* Tc3Li6N6HF2 in No. 193, species: H2O: DFT-r2SCAN negative of the reaction energy for H2O uptake 1.97 eV per molecule, gravimetric H2O uptake in the first step 3.5 %
* Nb11Tc7O52 in P3, species: H2O: DFT-r2SCAN negative of the reaction energy for H2O uptake 0.79 eV per molecule, gravimetric H2O uptake in the first step 2.5 %
* CoK2O3 in No. 64, species: H2O: DFT-r2SCAN negative of the reaction energy for H2O uptake 1.07 eV per molecule, gravimetric H2O uptake in the first step 6.5 %